crystal	system	theory	remark	IR intensity per cell from the dynamic dipole normal to the surface [km/mol]
hydroxylated (101) face of α-cristobalite SiO2 with 4.9 OH nm⁻² present as single silanols	band of the O-H stretch of weakly hydrogen-bonded OH bonded to Si (one mode per cell) at the reacting site before the step O-SiMe3* + SiH(NMe2)3 → O-SiH(NMe2)2* + SiMe3(NMe2) (earlier: SiMe3(NMe2) binds at O-H and loses NMe2 as HNMe2), simulation cell of 1.6 nm²	PBEsol	not checked against measurements	16